DFT results

| Formula | Symmetry | Case | Theory | Remark | Result |
|---|---|---|---|---|---|
| Cd4SiS6 | Cc, #9 | - | GLLB-SC | - | hole effective mass (harmonic mean over directions) 1.361 mₑ |
| Al4PAs3 | R3m, #160 | - | optB88-vdW | - | hole effective mass (harmonic mean over directions) 0.274 mₑ |
| Al5InN6 | P2/m, #10 | - | DFT (PBEsol) | - | hole effective mass (harmonic mean over directions) 0.874 mₑ |
| InGa2Al3N6 | Cm, #8 | +1% uniaxial deformation along [001] | r2SCAN meta-GGA | - | hole effective mass (harmonic mean over directions) 0.743 mₑ; strain energy 1.195 meV/atom; applied uniaxial stress (σ > 0 for tension) 3.368 GPa |
| InAl3O6 | R-3, #148 | - | r2SCAN+D3(BJ)-ATM | doubtful | hole effective mass (harmonic mean over directions) 1.953 mₑ |
| anti-Ruddlesden–Popper Ca4As2O | I4/mmm | +2% uniaxial strain along [001], other dimensions held | DFT (PBEsol) | - | hole effective mass (harmonic mean over directions) 0.301 mₑ; strain energy 2.881 meV/atom; applied uniaxial stress (σ > 0 for tension) 2.150 GPa |
| GaS | - | sheet | rev-vdW-DF2 | doubtful | hole effective mass (harmonic mean over directions) 3.827 mₑ |
| Li4YTaO6 | C2, #5 | - | DFT (PBE) | - | hole effective mass (harmonic mean over directions) 1.786 mₑ |